Simulation summary

| Formula | Symmetry | Functional | Result |
|---|---|---|---|
| YbZn2P2 | P-3m1, #164 | r2SCAN | average phonon frequency 180 cm⁻¹; Debye temperature from the mean phonon frequency 346 K; max. phononic bandgap width 47 cm⁻¹; vibrational energy at 0 K 33.5 meV per atom; specific heat cv at 298 K 0.316 J g⁻¹ K⁻¹ |
| AgBiW2O8 | I-4, #82 | r2SCAN | Ag-projected ⟨ωph⟩ 89 cm⁻¹; Bi-projected ⟨ωph⟩ 81 cm⁻¹; W-projected ⟨ωph⟩ 185 cm⁻¹; O-projected ⟨ωph⟩ 434 cm⁻¹ |
| ZnO | P3m1, #156 | r2SCAN | Zn-projected ⟨ωph⟩ 185 cm⁻¹; O-projected ⟨ωph⟩ 452 cm⁻¹ |
| C3H5KN2O5 | Pnnm, #58 | r2SCAN+rVV10 | K-projected ⟨ωph⟩ 139 cm⁻¹; C-projected ⟨ωph⟩ 967 cm⁻¹; O-projected ⟨ωph⟩ 459 cm⁻¹; N-projected ⟨ωph⟩ 707 cm⁻¹; H-projected ⟨ωph⟩ 1714 cm⁻¹ |
| MnCoGe | P3m1, #156 | r2SCAN | Mn-projected ⟨ωph⟩ 185 cm⁻¹; Co-projected ⟨ωph⟩ 184 cm⁻¹; Ge-projected ⟨ωph⟩ 180 cm⁻¹ |
| MnInAlSe4 | I-4, #82 | r2SCAN+rVV10 | Mn-projected ⟨ωph⟩ 163 cm⁻¹; In-projected ⟨ωph⟩ 125 cm⁻¹; Al-projected ⟨ωph⟩ 312 cm⁻¹; Se-projected ⟨ωph⟩ 144 cm⁻¹ |
| SrMnAsF | P4/nmm, #129 | r2SCAN | Sr-projected ⟨ωph⟩ 126 cm⁻¹; Mn-projected ⟨ωph⟩ 176 cm⁻¹; As-projected ⟨ωph⟩ 154 cm⁻¹; F-projected ⟨ωph⟩ 251 cm⁻¹ |
| Ti6O | P-31m, #162 | r2SCAN | Ti-projected ⟨ωph⟩ 220 cm⁻¹; O-projected ⟨ωph⟩ 447 cm⁻¹ |
| CuGaRhO4 | P4122, #91 | r2SCAN | Cu-projected ⟨ωph⟩ 145 cm⁻¹; Ga-projected ⟨ωph⟩ 228 cm⁻¹; Rh-projected ⟨ωph⟩ 259 cm⁻¹; O-projected ⟨ωph⟩ 474 cm⁻¹ |
| Zn2Sn3O8 | C2/m, #12 | r2SCAN | Zn-projected ⟨ωph⟩ 181 cm⁻¹; Sn-projected ⟨ωph⟩ 207 cm⁻¹; O-projected ⟨ωph⟩ 462 cm⁻¹ |
| Heusler Co2FeGa | - | r2SCAN | Co-projected ⟨ωph⟩ 222 cm⁻¹; Fe-projected ⟨ωph⟩ 228 cm⁻¹; Ga-projected ⟨ωph⟩ 198 cm⁻¹ |
| CsAlF4·2H2O | C2/c, #15 | r2SCAN | Cs-projected ⟨ωph⟩ 63 cm⁻¹; Al-projected ⟨ωph⟩ 441 cm⁻¹; O-projected ⟨ωph⟩ 462 cm⁻¹; H-projected ⟨ωph⟩ 1701 cm⁻¹; F-projected ⟨ωph⟩ 290 cm⁻¹ |
| NiInF6 | P-1, #2 | r2SCAN+U | Ni-projected ⟨ωph⟩ 328 cm⁻¹; In-projected ⟨ωph⟩ 174 cm⁻¹; F-projected ⟨ωph⟩ 308 cm⁻¹ |
| CoTe6O13 | P-1 | r2SCAN+U | Co-projected ⟨ωph⟩ 183 cm⁻¹; Te-projected ⟨ωph⟩ 175 cm⁻¹; O-projected ⟨ωph⟩ 404 cm⁻¹ |
| Ni(H2PO4)2·2H2O | P21/c | r2SCAN+U+rVV10 | Ni-projected ⟨ωph⟩ 211 cm⁻¹; H-projected ⟨ωph⟩ 1642 cm⁻¹; P-projected ⟨ωph⟩ 635 cm⁻¹; O-projected ⟨ωph⟩ 499 cm⁻¹ |
| Ba3Sb2S7 | C2/c, #15 | r2SCAN+rVV10 | Ba-projected ⟨ωph⟩ 87 cm⁻¹; Sb-projected ⟨ωph⟩ 120 cm⁻¹; S-projected ⟨ωph⟩ 211 cm⁻¹ |
| FePt3O8 | P63mc, #186 | r2SCAN | Fe-projected ⟨ωph⟩ 216 cm⁻¹; Pt-projected ⟨ωph⟩ 202 cm⁻¹; O-projected ⟨ωph⟩ 485 cm⁻¹ |
| Rb4CaBr6 | R-3c | r2SCAN+rVV10 | Rb-projected ⟨ωph⟩ 70 cm⁻¹; Ca-projected ⟨ωph⟩ 185 cm⁻¹; Br-projected ⟨ωph⟩ 84 cm⁻¹ |
| tetragonal CsAuBr3 perovskite | I4/mmm | r2SCAN+rVV10 | Cs-projected ⟨ωph⟩ 44 cm⁻¹; Au-projected ⟨ωph⟩ 96 cm⁻¹; Br-projected ⟨ωph⟩ 99 cm⁻¹ |
| BaGaAlTe4 | P4/nbm, #125 | r2SCAN+rVV10 | Ba-projected ⟨ωph⟩ 75 cm⁻¹; Ga-projected ⟨ωph⟩ 160 cm⁻¹; Al-projected ⟨ωph⟩ 278 cm⁻¹; Te-projected ⟨ωph⟩ 98 cm⁻¹ |
| Chevrel phase CaMo6S8 | - | r2SCAN | Ca-projected ⟨ωph⟩ 104 cm⁻¹; Mo-projected ⟨ωph⟩ 208 cm⁻¹; S-projected ⟨ωph⟩ 265 cm⁻¹ |
| RbEuO2 | R-3m, #166 | r2SCAN | average phonon frequency 210 cm⁻¹; Debye temperature from the mean phonon frequency 403 K; max. phononic bandgap width 49 cm⁻¹; vibrational energy at 0 K 39.1 meV per atom; specific heat cv at 298 K 0.334 J g⁻¹ K⁻¹ |
| KPrSiSe4 | P21, #4 | r2SCAN+rVV10 | K-projected ⟨ωph⟩ 95 cm⁻¹; Pr-projected ⟨ωph⟩ 104 cm⁻¹; Si-projected ⟨ωph⟩ 375 cm⁻¹; Se-projected ⟨ωph⟩ 135 cm⁻¹ |
| Cu2HgSiTe2Se2 | Fmm2 | r2SCAN+rVV10 | average phonon frequency 146 cm⁻¹; Debye temperature from the mean phonon frequency 281 K; max. phononic bandgap width 143 cm⁻¹; vibrational energy at 0 K 27.2 meV per atom; specific heat cv at 298 K 0.245 J g⁻¹ K⁻¹ |
| Ca8Bi3Sb3 | C2, #5 | r2SCAN+rVV10 | Ca-projected ⟨ωph⟩ 150 cm⁻¹; Bi-projected ⟨ωph⟩ 65 cm⁻¹; Sb-projected ⟨ωph⟩ 92 cm⁻¹ |
| U4FeGa12 | Im-3m, #229 | r2SCAN | U-projected ⟨ωph⟩ 107 cm⁻¹; Fe-projected ⟨ωph⟩ 200 cm⁻¹; Ga-projected ⟨ωph⟩ 144 cm⁻¹ |
| C15 TaCo2 | Fd-3m | r2SCAN | Ta-projected ⟨ωph⟩ 107 cm⁻¹; Co-projected ⟨ωph⟩ 231 cm⁻¹ |
| SrPd2P2 | I4/mmm, #139 | r2SCAN | Sr-projected ⟨ωph⟩ 133 cm⁻¹; Pd-projected ⟨ωph⟩ 87 cm⁻¹; P-projected ⟨ωph⟩ 253 cm⁻¹ |
| LaCuIn | P-62m | r2SCAN | La-projected ⟨ωph⟩ 93 cm⁻¹; Cu-projected ⟨ωph⟩ 111 cm⁻¹; In-projected ⟨ωph⟩ 104 cm⁻¹ |
| In2RhS4 | Imma, #74 | r2SCAN | In-projected ⟨ωph⟩ 112 cm⁻¹; Rh-projected ⟨ωph⟩ 169 cm⁻¹; S-projected ⟨ωph⟩ 252 cm⁻¹ |
| K4CdBr6 | R-3c | r2SCAN+rVV10 | K-projected ⟨ωph⟩ 104 cm⁻¹; Cd-projected ⟨ωph⟩ 97 cm⁻¹; Br-projected ⟨ωph⟩ 87 cm⁻¹ |
| Ba2FeNbO6 | P63/mmc, #194 | r2SCAN+U | Ba-projected ⟨ωph⟩ 105 cm⁻¹; Fe-projected ⟨ωph⟩ 238 cm⁻¹; Nb-projected ⟨ωph⟩ 248 cm⁻¹; O-projected ⟨ωph⟩ 378 cm⁻¹ |